DFT results

Q: What does HSE12 give for Ta4WMn5(101) (P4/mmm, #123) (11.8-Å-thick slab)?
A: The theoretical band gap is 0.00 eV.

Task: estimate the HISS+SOC result for NbWMo(100) (C2/m, #12) (7.8-Å-thick slab).
Answer: theoretical band gap 0.00 eV

Task: estimate the vdW-DF3-opt2 result for CdHg2Zn2Te5(100) (I-4m2, #119) (8.9-Å-thick slab).
Answer: theoretical band gap 0.86 eV

Task: estimate the DFT-PBEsol result for ZrFe2Sn (Fm-3m, #225).
Answer: theoretical band gap 0.00 eV

Q: What does DFT-PBEsol give for Pt2Ni3Cu (P4/mmm, #123)?
A: The theoretical band gap is 0.00 eV.

Q: What does DFT-r2SCAN give for Ti5RhPd4 (P4/mmm, #123)?
A: The theoretical band gap is 0.00 eV.

Q: What does HSEsol give for NbRuP(001) (Pnma, #62) (10.7-Å-thick slab)?
A: The theoretical band gap is 0.00 eV.

Q: What does DFT (LDA) give for a 2D sheet of TaSnPt2Se8 (Pm, #6) (2 monolayers)?
A: The theoretical band gap is 0.00 eV.

Task: estimate the mBEEF result for K2PbSn2Se4 (C2/m).
Answer: theoretical band gap 0.96 eV

Task: estimate the HISS+SOC result for silver aluminate(100) (Pna21, #33) (13.4-Å-thick slab).
Answer: theoretical band gap 2.59 eV
Experimentally, bulk AgAlO2 (orthorhombic β, Pna21) has a band gap of 2.95 eV.

Task: estimate the DFT-HSE06 result for the (010) surface of Pt3Pd2Ga (C2/m) (12.5 Å film).
Answer: theoretical band gap 0.00 eV

Task: estimate the DFT-r2SCAN result for Ca3Ni2O6 (I4/mmm, #139).
Answer: theoretical band gap 0.00 eV